| crystal | symmetry | system | method | remark | result |
|---|---|---|---|---|---|
| amorphous In-Ga mixed oxide with a molar In-to-Ga ratio of 1:2 | - | O atom (bonded to 3 Ga at 1.84 to 1.92 Å), defect-free, melt-quenched sample 3 | DFT (r2SCAN) | such values missed their lab check; a learned potential made the glass | quadrupole coupling C_Q of ¹⁷O 7.03 MHz; field-gradient asymmetry η 0.17 |
| Si | Fd-3m | interstitial K at the 90° Shockley partial, Burgers vector 1/6⟨112⟩, line along ⟨110⟩, glide plane (111), core structure: glide set, with the single-period reconstruction, one defect per 15.4 Å of line | DFT (r2SCAN) | - | distance from K to its nearest atom (in the bulk, charge +1) 2.59 Å; Löwdin charge of K (in the bulk, charge +1) 0.85 e |
| α-quartz SiO2 | P3221 | S on O's site next to a vacancy of O, in its lowest form at each charge | DFT (r2SCAN) | not checked against measurements | lowest principal value of the elastic dipole (positive if it expands the crystal) (charge 0) -6.7 eV; middle principal value of the elastic dipole (positive if it expands the crystal) (charge 0) 3.4 eV; highest principal value of the elastic dipole (positive if it expands the crystal) (charge 0) 11.0 eV |
| monoclinic ZrO2 | P21/c | C on O's site next to Y on Zr's site, in its lowest form at each charge | DFT (r2SCAN) | the supercell may bias an open shell's anisotropy; not checked against measurements | lowest principal value of the elastic dipole (positive if it expands the crystal) (charge +2, Fermi level at the valence band top) -1.9 eV; middle principal value of the elastic dipole (positive if it expands the crystal) (charge +2, Fermi level at the valence band top) 9.4 eV; highest principal value of the elastic dipole (positive if it expands the crystal) (charge +2, Fermi level at the valence band top) 11.0 eV |